Calculated properties

Formula	Case	Method	Remark	(-1/-2) charge transition level above the VBM of 4H-SiC [eV]
near-interface oxygen interstitial in SiO₂/4H-SiC(112̄0)	interface 2, site 7.4 Å inside 4H-SiC, bonding (1C, 1Si) at 0 and 4Si at -2	r2SCAN	one site in one model; a metastable level in HSE06; the same calculation in HSE06 missed its lab check	1.26